Computed values

Crystal & System & Method & Remark & Total electron-impact ionization cross section at 10 eV [Å²] & Total electron-impact ionization cross section at 12 eV [Å²] & Total electron-impact ionization cross section at 15 eV [Å²] & Total electron-impact ionization cross section at 20 eV [Å²] & Total electron-impact ionization cross section at 30 eV [Å²] & Total electron-impact ionization cross section at 50 eV [Å²] \\
\hline
gaseous BH(tBu)2 & name: bis(tert-butyl)borane & binary-encounter-Bethe (BEB) theory on Hartree-Fock orbitals with an ωB97M-V threshold & not checked against measurements & 0.0586 & 0.405 & 2.13 & 7.33 & 15.3 & 22.0 \\